Relaxed structures from a DFT study of Ti on Ga's site at the Ga core of the 90° Shockley partial in GaAs (F-43m)

They can include metastable forms and reference structures, such as a clean host or a free molecule. Learned potentials proposed many of the starting structures, and made any amorphous part.

The defect in the dipole's cell (As288Ga287Ti, charge +2, net moment 1 μB), relaxed in r2SCAN:
576
Lattice="19.6274 -19.6999 0.0151 21.968 19.6999 -0.0305 0 0 16.0337" pbc="T T T"
As 20.424 -16.824 0.011
Ga 22.71 -15.987 0.013
As 15.679 -13.534 0.012
As 22.617 -13.534 0.009
Ga 18 -12.712 0.012
As 10.981 -10.257 0.022
As 17.97 -10.251 0.008
Ga 20.289 -9.434 0.005
As 20.326 -6.975 0.004
As 27.202 -6.988 -0.001
Ga 15.711 -6.15 0
Ga 22.643 -6.15 0
Ga 29.506 -6.201 0.017
Ga 8.615 -6.125 0.018
As 22.765 -3.69 -0.003
As 29.563 -3.744 0.011
As 8.513 -3.632 0.017
Ga 3.804 -2.863 0.016
Ga 18.205 -2.867 -0.003
As 18.54 -0.424 -0.005
Ga 1.097 0.419 0.023
As 35.445 2.824 0.004
As 21.144 2.875 -0.007
As 14.357 2.994 -0.01
Ga 23.477 3.712 -0.009
Ga 37.755 3.708 -0.011
Ga 16.643 3.751 -0.001
As 30.601 6.103 0.03
As 16.709 6.183 0.004
As 23.585 6.167 -0.004
Ga 19.005 6.992 -0.004
Ga 25.916 6.98 0.001
Ga 32.938 6.951 0
As 12.134 9.411 -0.013
As 19.024 9.437 0.001
As 25.953 9.444 -0.002
Ga 14.431 10.205 0.025
Ga 21.322 10.264 -0.007
Ga 28.281 10.264 0.01
As 21.282 12.719 -0.01
As 28.258 12.737 -0.005
Ga 16.69 13.462 -0.01
Ga 23.584 13.542 -0.012
As 23.472 15.997 -0.022
Ga 18.851 16.798 -0.02
As 3.442 -0.414 0.084
Ga 7.832 0.488 0.064
Ga 30.585 3.617 0.084
As 14.406 12.643 0.068
Ga 31.874 -3.018 0.215
Ga 13.889 0.613 0.246
As 32.431 -0.628 0.725
Ga 11.649 0.565 1.303
As 34.725 -0.619 1.741
As 12.276 -3.574 1.86
As 28.788 -0.476 1.946
Ga 24.331 0.429 1.929
As 10.95 2.895 1.892
Ga 8.696 7.018 1.945
As 16.981 -16.817 2.013
Ga 19.283 -15.984 2.018
As 19.168 -13.532 2.014
As 26.037 -13.491 1.993
Ga 14.47 -12.751 2.017
Ga 21.471 -12.711 2.012
As 14.468 -10.267 2.01
As 21.438 -10.257 2.008
As 28.305 -10.254 1.988
Ga 30.614 -9.505 2
Ga 9.818 -9.401 2.03
Ga 16.803 -9.44 2.014
Ga 23.738 -9.428 2.007
As 30.606 -7.08 2.006
As 16.846 -6.971 2.018
As 23.769 -6.977 2.004
As 9.833 -6.902 2.022
Ga 19.183 -6.156 2.01
Ga 26.074 -6.173 2
Ga 12.184 -6.078 1.957
As 5.019 -3.67 2.028
As 19.312 -3.694 2.014
As 26.166 -3.716 1.996
Ga 35.107 -3.039 2.007
Ga 21.65 -2.857 1.999
Ga 28.471 -2.933 2.011
Ga 14.729 -2.812 1.99
As 15.21 -0.396 2.045
As 21.975 -0.409 1.979
Ga 17.505 0.42 2.019
Ga 39.275 0.431 1.976
As 4.225 2.877 2.001
As 17.72 2.872 2
As 24.636 2.875 1.985
Ga 34.154 3.569 2.008
Ga 20.026 3.704 2
Ga 27.01 3.671 1.996
Ga 6.467 3.776 1.976
Ga 13.196 3.803 1.963
As 27.088 6.14 1.999
As 34.1 6.071 1.995
As 13.262 6.223 1.999
As 20.13 6.157 2
Ga 29.436 6.94 2.04
Ga 15.569 6.979 2.007
Ga 22.439 6.99 2
As 15.579 9.413 2.024
As 22.475 9.447 1.999
As 29.463 9.431 2.015
Ga 17.87 10.237 2.006
Ga 24.79 10.272 2
As 17.833 12.685 2.006
As 24.765 12.734 1.994
Ga 20.118 13.522 1.996
Ga 27.083 13.567 2.004
As 20.007 15.976 1.984
Ga 22.285 16.817 1.982
As 21.966 19.274 1.993
Ga 32.892 -6.304 2.114
Ga 7.325 -2.781 2.082
Ga 4.634 0.434 2.069
As 31.707 2.77 2.137
As 32.855 -3.874 2.239
As 7.03 -0.329 2.205
Ga 31.033 0.395 2.452
As 11.774 -0.377 3.638
Ga 11.187 -2.76 3.927
As 38.076 -0.432 3.915
Ga 27.645 0.405 3.901
Ga 35.692 0.413 3.879
Ga 9.841 3.808 3.917
As 9.843 6.235 3.937
As 20.437 -16.823 4.022
Ga 22.723 -15.989 4.026
As 15.675 -13.545 4.016
As 22.615 -13.54 4.017
Ga 17.997 -12.72 4.016
Ga 24.901 -12.71 4.012
As 10.981 -10.267 4.028
As 17.971 -10.261 4.014
As 24.862 -10.268 4.009
Ga 27.158 -9.475 3.997
Ga 13.305 -9.403 4.007
Ga 20.289 -9.441 4.012
As 20.329 -6.983 4.01
As 27.159 -7.043 4.004
As 13.332 -6.911 3.992
Ga 29.468 -6.334 4.01
Ga 22.642 -6.152 4.007
Ga 15.689 -6.123 4.02
Ga 8.67 -6.012 4.029
As 29.46 -3.92 3.999
As 36.238 -3.771 4.031
As 15.798 -3.655 4.036
As 22.761 -3.697 4.002
As 8.7 -3.499 4.029
Ga 3.786 -2.874 4.026
Ga 18.178 -2.853 4.017
Ga 25.077 -2.875 3.997
As 3.465 -0.418 4.037
As 25.345 -0.422 3.971
Ga 1.135 0.425 4.005
Ga 14.066 0.409 4.03
Ga 20.879 0.425 4.015
As 28.148 2.828 4.023
As 14.286 2.873 3.951
As 21.153 2.874 4.001
As 35.415 2.855 3.996
As 7.562 3.003 3.992
Ga 16.583 3.692 3.993
Ga 23.488 3.706 3.994
Ga 37.752 3.697 3.979
As 16.682 6.142 4.008
As 23.596 6.166 3.999
Ga 32.939 6.937 4.008
Ga 12.133 7.021 3.995
Ga 18.984 6.965 4.002
Ga 25.927 6.987 4.001
As 12.128 9.445 4.006
As 19.013 9.415 4.005
As 25.97 9.458 4
Ga 14.439 10.194 4.035
Ga 21.311 10.252 4.003
Ga 28.3 10.296 4.011
As 21.276 12.707 3.999
As 28.307 12.783 4.001
Ga 16.69 13.479 4.017
Ga 23.577 13.533 3.996
As 23.459 15.988 3.988
Ga 18.852 16.816 3.98
As 18.527 -0.409 4.06
Ga 30.569 3.609 4.132
As 30.595 6.096 4.072
As 14.424 12.621 4.077
Ga 31.669 -3.045 4.242
Ga 8.063 0.62 4.289
As 31.153 -0.641 4.77
Ga 10.316 0.63 5.291
As 28.849 -0.624 5.76
As 34.777 -0.483 5.926
Ga 39.249 0.42 5.928
As 10.934 2.938 5.897
Ga 13.216 3.736 5.944
As 16.958 -16.825 6.018
Ga 19.268 -15.995 6.023
As 19.158 -13.541 6.023
As 26.041 -13.495 6.027
Ga 14.507 -12.708 6.02
Ga 21.464 -12.72 6.022
As 21.43 -10.266 6.019
As 28.309 -10.259 6
As 14.485 -10.239 6.009
Ga 30.61 -9.483 6.027
Ga 9.815 -9.404 6.031
Ga 16.817 -9.43 6.016
Ga 23.73 -9.44 6.012
As 30.605 -7.055 6.037
As 16.857 -6.969 6.012
As 23.755 -6.992 6.013
As 9.828 -6.909 6.028
Ga 19.191 -6.156 6.013
Ga 26.061 -6.203 6.01
Ga 12.174 -6.077 6.011
As 26.128 -3.758 6.009
As 5.005 -3.698 6.017
As 19.321 -3.699 6.01
As 12.235 -3.588 6.007
Ga 28.427 -3.029 5.985
Ga 21.658 -2.863 6.009
Ga 35.08 -2.947 6.017
Ga 7.311 -2.819 6.017
As 21.982 -0.416 6.015
Ga 24.305 0.439 5.996
As 4.232 2.883 6.019
As 17.691 2.867 6.004
As 24.619 2.883 6.006
Ga 20.016 3.694 6.002
Ga 26.976 3.698 6
Ga 34.233 3.686 6.038
Ga 6.489 3.77 6.019
As 20.122 6.149 6.006
As 34.153 6.149 6.012
As 13.255 6.175 5.986
As 27.076 6.159 6.013
Ga 8.705 7.006 5.96
Ga 15.556 6.965 6.011
Ga 22.436 6.978 6.003
Ga 29.419 6.968 6.049
As 15.575 9.403 6.036
As 22.47 9.436 6.005
As 29.456 9.446 6.022
Ga 17.871 10.221 6.009
Ga 24.785 10.257 6.004
As 17.842 12.666 6.009
As 24.754 12.717 5.999
Ga 20.119 13.528 6.001
Ga 27.069 13.545 5.998
As 20.008 15.986 5.989
Ga 22.288 16.825 5.991
As 21.978 19.285 5.967
Ga 32.9 -6.292 6.091
Ga 14.644 -2.809 6.053
As 6.793 -0.401 6.117
Ga 4.494 0.429 6.075
Ga 17.353 0.426 6.057
As 32.868 -3.859 6.172
As 14.95 -0.356 6.163
As 31.907 2.822 6.151
Ga 32.551 0.44 6.459
As 10.298 -0.383 7.637
Ga 10.839 -2.798 7.921
As 25.505 -0.421 7.936
Ga 27.9 0.417 7.896
Ga 35.931 0.388 7.881
Ga 9.866 3.791 7.914
As 20.43 -16.824 8.028
Ga 22.717 -15.989 8.03
As 15.678 -13.533 8.029
As 22.62 -13.535 8.025
Ga 17.999 -12.712 8.029
Ga 24.899 -12.673 8.018
As 10.979 -10.258 8.039
As 17.969 -10.252 8.025
As 24.877 -10.232 8.017
Ga 13.313 -9.428 8.017
Ga 20.288 -9.435 8.023
Ga 27.182 -9.437 8.005
As 13.356 -6.953 7.995
As 20.326 -6.976 8.022
As 27.203 -6.991 8.015
Ga 15.705 -6.152 8.018
Ga 22.643 -6.151 8.018
Ga 29.507 -6.202 8.034
Ga 8.601 -6.12 8.032
As 36.229 -3.796 8.004
As 8.517 -3.654 8.031
As 15.831 -3.693 8.013
As 22.767 -3.692 8.015
As 29.564 -3.745 8.028
Ga 3.809 -2.866 8.031
Ga 18.193 -2.873 8.016
Ga 25.088 -2.863 8.008
As 18.526 -0.428 8.014
As 38.228 -0.438 7.966
Ga 1.105 0.42 8.038
Ga 20.855 0.426 8
As 35.444 2.824 8.02
As 7.627 2.898 8.003
As 21.139 2.872 8.009
As 28.184 2.856 7.981
As 14.315 3.017 8.001
Ga 16.634 3.741 8.008
Ga 23.474 3.711 8.008
Ga 37.754 3.709 8.006
As 30.6 6.102 8.047
As 9.842 6.216 7.962
As 16.699 6.178 8.017
As 23.581 6.164 8.012
Ga 12.139 6.989 7.99
Ga 18.999 6.986 8.011
Ga 25.913 6.977 8.017
Ga 32.937 6.952 8.017
As 12.135 9.415 8.003
As 19.02 9.433 8.017
As 25.949 9.439 8.014
Ga 14.432 10.207 8.041
Ga 21.319 10.261 8.009
Ga 28.274 10.26 8.027
As 21.281 12.717 8.006
As 28.252 12.728 8.011
Ga 16.69 13.463 8.006
Ga 23.583 13.541 8.004
As 23.475 15.997 7.995
Ga 18.85 16.797 7.996
As 3.452 -0.415 8.096
Ga 7.954 0.44 8.089
Ga 30.586 3.616 8.101
As 14.406 12.644 8.084
Ga 31.874 -3.019 8.232
Ga 13.955 0.628 8.214
As 32.431 -0.629 8.741
Ga 11.548 0.637 9.456
As 34.725 -0.619 9.758
As 12.236 -3.596 9.879
Ga 24.329 0.428 9.946
As 10.956 2.968 9.924
As 16.98 -16.817 10.029
Ga 19.282 -15.984 10.033
As 19.168 -13.533 10.03
As 26.041 -13.497 10.007
Ga 14.469 -12.75 10.035
Ga 21.471 -12.712 10.027
As 14.466 -10.266 10.028
As 21.439 -10.258 10.024
As 28.307 -10.257 10.006
Ga 30.616 -9.506 10.017
Ga 9.813 -9.402 10.046
Ga 16.802 -9.441 10.032
Ga 23.739 -9.429 10.022
As 30.607 -7.081 10.024
As 16.844 -6.971 10.034
As 23.77 -6.979 10.021
As 9.824 -6.907 10.034
Ga 19.181 -6.157 10.027
Ga 26.076 -6.175 10.016
Ga 12.172 -6.081 9.965
As 5.027 -3.67 10.041
As 19.312 -3.696 10.028
As 26.168 -3.719 10.013
Ga 35.107 -3.039 10.024
Ga 21.649 -2.858 10.015
Ga 28.472 -2.934 10.028
Ga 14.667 -2.842 9.992
As 28.791 -0.477 9.963
As 21.97 -0.41 9.997
Ga 17.47 0.428 10.021
Ga 39.273 0.431 9.988
As 4.235 2.877 10.017
As 17.705 2.874 10.016
As 24.635 2.874 10.001
Ga 34.153 3.569 10.025
Ga 20.02 3.703 10.013
Ga 27.009 3.669 10.012
Ga 6.481 3.768 9.981
Ga 13.212 3.835 10.007
As 27.086 6.138 10.016
As 34.1 6.07 10.012
As 13.268 6.246 10.018
As 20.124 6.155 10.016
Ga 8.699 7.015 9.963
Ga 15.577 6.987 10.026
Ga 22.436 6.988 10.016
As 15.582 9.42 10.041
As 22.472 9.445 10.016
As 29.46 9.427 10.03
Ga 17.873 10.24 10.023
Ga 24.787 10.27 10.016
As 17.834 12.686 10.022
As 24.762 12.732 10.011
Ga 20.118 13.522 10.012
Ga 27.079 13.567 10.016
As 20.007 15.976 10
Ga 22.285 16.816 9.996
As 21.962 19.272 10.002
Ga 32.892 -6.304 10.131
Ga 7.344 -2.795 10.07
As 15.145 -0.413 10.077
Ga 4.647 0.433 10.076
Ga 29.434 6.938 10.057
As 7.044 -0.339 10.206
As 31.707 2.77 10.154
As 32.855 -3.874 10.256
Ga 31.034 0.395 10.47
As 11.773 -0.384 11.718
Ga 11.165 -2.777 11.926
As 38.077 -0.432 11.931
Ga 27.646 0.405 11.917
Ga 35.692 0.413 11.896
As 20.435 -16.823 12.035
Ga 22.721 -15.988 12.036
As 15.675 -13.545 12.033
As 22.614 -13.54 12.031
Ga 17.997 -12.721 12.032
Ga 24.9 -12.71 12.023
As 10.981 -10.268 12.043
As 17.972 -10.262 12.03
As 24.863 -10.268 12.024
Ga 27.159 -9.477 12.015
Ga 13.304 -9.402 12.026
Ga 20.29 -9.442 12.028
As 20.33 -6.984 12.026
As 27.16 -7.045 12.021
As 13.328 -6.908 12.002
Ga 29.469 -6.335 12.027
Ga 22.643 -6.153 12.022
Ga 15.687 -6.123 12.035
Ga 8.666 -6.017 12.041
As 29.461 -3.921 12.017
As 36.238 -3.77 12.048
As 15.792 -3.653 12.032
As 22.762 -3.698 12.017
As 8.687 -3.502 12.044
Ga 3.783 -2.875 12.03
Ga 18.173 -2.853 12.025
Ga 25.078 -2.876 12.013
As 3.452 -0.42 12.032
As 25.346 -0.423 11.986
Ga 1.126 0.424 12.012
Ga 20.859 0.426 12.022
As 28.148 2.828 12.039
As 14.288 2.883 11.983
As 21.148 2.874 12.014
As 35.414 2.855 12.013
As 7.563 3.011 12.012
Ga 16.589 3.696 12.022
Ga 23.485 3.705 12.008
Ga 37.752 3.697 11.995
Ga 9.843 3.819 11.972
As 16.682 6.144 12.028
As 9.845 6.242 11.963
As 23.593 6.165 12.015
Ga 32.939 6.936 12.025
Ga 12.136 7.024 12.023
Ga 18.985 6.966 12.022
Ga 25.925 6.986 12.017
As 12.129 9.447 12.026
As 19.013 9.415 12.022
As 25.968 9.456 12.016
Ga 21.311 10.252 12.021
Ga 28.299 10.294 12.026
As 21.275 12.707 12.016
As 28.303 12.781 12.015
Ga 16.69 13.48 12.035
Ga 23.576 13.532 12.012
As 23.457 15.987 12.003
Ga 18.852 16.816 11.996
As 18.494 -0.406 12.069
Ga 14.062 0.425 12.089
Ga 30.569 3.608 12.149
As 30.595 6.095 12.089
Ga 14.44 10.195 12.054
As 14.424 12.622 12.095
Ga 31.67 -3.046 12.26
Ga 8.022 0.622 12.297
As 31.153 -0.641 12.788
Ga 10.265 0.636 13.316
As 28.849 -0.624 13.777
As 34.779 -0.483 13.944
Ga 39.249 0.419 13.945
As 10.943 2.924 13.938
As 16.957 -16.826 14.033
Ga 19.267 -15.996 14.037
As 19.158 -13.541 14.039
As 26.036 -13.487 14.041
Ga 14.507 -12.708 14.038
Ga 21.463 -12.72 14.037
As 21.43 -10.266 14.035
As 28.308 -10.257 14.02
As 14.486 -10.239 14.026
Ga 30.61 -9.482 14.047
Ga 9.816 -9.409 14.047
Ga 16.818 -9.43 14.032
Ga 23.73 -9.44 14.027
As 16.858 -6.968 14.026
As 23.755 -6.992 14.029
As 9.828 -6.911 14.041
Ga 19.192 -6.154 14.027
Ga 26.061 -6.203 14.026
Ga 12.174 -6.085 14.027
As 26.128 -3.757 14.026
As 4.991 -3.701 14.032
As 19.32 -3.697 14.02
As 12.253 -3.567 14.023
Ga 28.427 -3.029 14.001
Ga 21.656 -2.862 14.021
Ga 35.08 -2.947 14.034
Ga 7.286 -2.806 14.016
As 21.974 -0.414 14.021
Ga 24.299 0.44 14.006
As 4.22 2.883 14.032
As 17.698 2.868 14.027
As 24.617 2.884 14.021
Ga 13.233 3.726 13.996
Ga 20.019 3.694 14.019
Ga 26.975 3.698 14.016
Ga 6.471 3.781 14.029
As 20.124 6.15 14.024
As 34.154 6.149 14.028
As 13.255 6.169 14.01
As 27.076 6.159 14.029
Ga 8.703 7.008 13.986
Ga 15.556 6.962 14.035
Ga 22.437 6.979 14.02
As 22.471 9.436 14.022
As 29.456 9.447 14.038
Ga 17.871 10.221 14.027
Ga 24.786 10.257 14.021
As 17.841 12.666 14.026
As 24.755 12.717 14.016
Ga 20.119 13.528 14.018
Ga 27.069 13.543 14.013
As 20.007 15.986 14.005
Ga 22.288 16.826 14.006
As 21.977 19.285 13.982
As 30.605 -7.054 14.055
Ga 32.9 -6.293 14.109
Ga 14.688 -2.787 14.059
As 6.742 -0.396 14.114
Ga 4.45 0.425 14.079
Ga 17.341 0.427 14.085
Ga 34.234 3.686 14.055
Ga 29.419 6.967 14.065
As 15.575 9.401 14.055
As 32.869 -3.859 14.189
As 14.948 -0.339 14.212
As 31.907 2.822 14.168
Ga 32.552 0.44 14.477
As 10.104 -0.421 15.637
Ti 10.843 -2.725 15.943
As 25.501 -0.42 15.949
Ga 27.897 0.418 15.911
Ga 35.933 0.388 15.899
Ga 24.895 -12.67 16.036
As 24.876 -10.23 16.034
Ga 13.314 -9.427 16.034
Ga 27.18 -9.434 16.023
As 13.36 -6.947 16.013
As 36.23 -3.797 16.021
As 15.841 -3.692 16.028
Ga 25.085 -2.862 16.024
As 38.231 -0.438 15.984
Ga 20.862 0.427 16.014
As 7.606 2.933 16.018
As 28.183 2.857 15.997
Ga 9.867 3.778 15.951
As 9.839 6.207 15.982
Ga 12.136 6.984 16.012
